Calculations on cleavage through a sheet of Y on Ru sites in the (0001) plane of Ru (P63/mmc) (3.95 Y per nm² or 1 per 4 primitive cells of the plane, neutral cell, cut between atomic planes 2.13 Å apart) with PBEsol on rescaled r²SCAN geometries (remark: not checked against measurements) yield a change in rigid work of separation per Y atom relative to the pure crystal of -1.43 eV, a maximum traction under rigid separation (estimated at the r2SCAN peak-traction opening) of 34.7 GPa and an estimated change in peak cohesive stress (σ_max − σ_max,pure)/σ_max,pure at the r2SCAN peak-traction opening of -17.6 %.